DFT results

Within r2SCAN meta-GGA, an O atom (bonded to 2 In and 2 Zn; to 2 In, 1 Ga and 1 Zn without the defect; 3.61 Å from the defect) at an O vacancy (charge 0; the missing O was bonded to 2 Ga and 1 Zn; nearest metals Zn at 1.5 Å, Ga at 1.5 Å, Ga at 2.6 Å, In at 3.3 Å and In at 3.8 Å) in amorphous InGaZnO4 of low density (5.24 g/cm³) (remark: such values missed their lab check; a learned potential made the glass; includes a lasting rearrangement of the glass) is found to have a quadrupole coupling C_Q of ¹⁷O of 2.93 MHz and a field-gradient asymmetry η of 0.43.